Task: estimate the RPBE on r2SCAN geometries result for Mo on Zr's site in ZrSi2 [Cmcm] (remark: not checked against measurements).
Answer: defect formation energy of dissolved Mo, chemical potentials fixed by bulk Mo and bulk Zr 2.13 eV

Task: estimate the optB86b-vdW on r2SCAN geometries result for copper diffusion via vacancies in Ni2Al3 [P-3m1, no. 164] (substitutional on the Ni site, paired with V_Ni) (remark: the same calculation in r2SCAN missed its lab check).
Answer: activation energy of diffusion at a fixed vacancy concentration 2.60 eV

Task: estimate the hybrid DFT (HSE06) result for fluorine incorporated in place of oxygen in an amorphous oxide of In, Ga and Zn in the atomic ratio 2:1:3 (site of an O atom bonded in the pristine cell to Ga at 1.84 Å, Zn at 2.00 Å, Ga at 2.15 Å, In at 2.18 Å) (remark: a learned potential made the glass; not checked against measurements; one site in one model).
Answer: Fermi level, counted upwards from the conduction band minimum, at which the ion takes two electrons and parts into a neutral O vacancy and a distant ion (charge +1) 0.54 eV

Q: What does RPBE-D3(0) on r2SCAN+rVV10 geometries give for one F atom on free-standing monolayer h-BN, six-atom hole of one ring (activated complex for permeation) (remark: the top is no saddle, but the path's highest minimum)?
A: The net spin magnetisation is 1 μ_B.

Q: What does DD-RSH-CAM give for gallium-site arsenic in ordered Ga0.75Al0.25P [P-43m, no. 215] (atomically ordered alloy) (remark: a further charge may be stable)?
A: The highest stable charge state is 2 e and the lowest stable charge state is 0.00 e.

Task: estimate the r2SCAN ΔSCF on r2SCAN+rVV10 geometries result for an In atom (in CH3In; bonded to C, and to 2 Si of the surface) of reacted InMe3 (split into CH3In (on Si) and 2 × CH3 (on Si)) on clean silicon (111) surface with its 2×2 adatom–rest-atom reconstruction (0.65 nm⁻² coverage) (remark: not checked against measurements; the real surface's full reconstruction is left out; other products may be lower).
Answer: core-level shift (CLS) of In 3d5/2 relative to indium coordinated by 3 C in a free trimethylindium molecule -1.87 eV, initial-state contribution to the In 3d5/2 core-level shift relative to In bonded to 3 C in gaseous InMe3 0.78 eV and ΔEFS, final-state In 3d5/2 shift relative to In with 3 C neighbours in free In(CH3)3 -2.65 eV

Q: What does r2SCAN with HSE06 band edges give for interstitial Pt in GaAl7N8 [Cm] (an ordered alloy) (remark: a lower state may be missing; spin-orbit coupling matters here, and is left out; less sure for a partly filled d or f shell; the host's gap may be too narrow)?
A: The (1-/2-) defect level above the top of the valence band is 4.72 eV and the (1-/2-) defect level below the bottom of the conduction band is 0.51 eV.

Task: estimate the optB86b-vdW on r2SCAN geometries result for cobalt diffusion via vacancies in HfC [Fm-3m, no. 225] (substitutional on the C site, paired with V_C) (remark: the same calculation in r2SCAN missed its lab check; a lower path may be missing).
Answer: activation energy of diffusion at a fixed vacancy concentration 2.17 eV

Q: What does rev-vdW-DF2//r2SCAN+rVV10 give for the reaction NH3(g) → NH2* + H* (dissociative adsorption; NH2 goes to the Ga atom and H to the Sb atom) at two bonded surface atoms (bare Ga and bare Sb) on clean (110) surface of GaSb (1.58 nm² supercell) (remark: r2SCAN+rVV10 missed its lab check on barriers)?
A: The activation energy with respect to the adsorbed reactant is 2.00 eV, the apparent activation energy (TS relative to the separated reactants) is 0.97 eV and the backward reaction barrier is 0.60 eV.

Q: What does dielectric-dependent range-separated hybrid r2SCAN give for C on Te's site beside a vacancy of Te in the same plane in free-standing monolayer 2H-MoTe2?
A: The stable charge state at midgap Fermi level is 0.00 e, the most positive stable charge state is 1 e and the most negative stable charge state is -1 e.

Q: What does PW6B95-D3(BJ)//ωB97X-D3(BJ) give for the gas-phase protolysis TiCpCl2F + HF → TiCpClF2 + HCl (remark: the same calculation in ωB97M-V missed its lab check on activation energies)?
A: The enthalpic barrier at 298 K from infinitely separated reactants along the singlet reaction path is 25.5 kJ/mol.

Q: What does r2SCAN-D4/SMD//B3LYP-D4 with no outer waters give for the equilibrium [GeF2(H2O)](aq) + F⁻(aq) ⇌ [GeF3]⁻(aq) + H2O (remark: the same calculation in ωB97M-V/SMD missed its lab check; the method's mean absolute error on like measurements is 10.1 log units)?
A: The binding constant expressed as log10 K at 25 °C is 20.8.